We ran r2SCAN+rVV10 with PBEsol's Born charges and ε∞ on Ruddlesden-Popper Sr4Ti3O10 with 2 Ba for Sr in 2 formula units (lowest arrangement found, stress-free, space group Cm, the ideal Ruddlesden-Popper cell's axes a ≤ b, single domain at 0 K and fixed strain) (remark: this method missed its lab check; a very soft mode makes the permittivity uncertain along one axis; functionals disagree over twofold along one direction; functionals disagree on whether it's polar; the cell is polar, so this may be a frozen ferroelectric's response) and found that its ⟨εs⟩ is 550, its zero-frequency relative permittivity along a is 800, its εb(0) is 800 and its static εr along c is 42.4.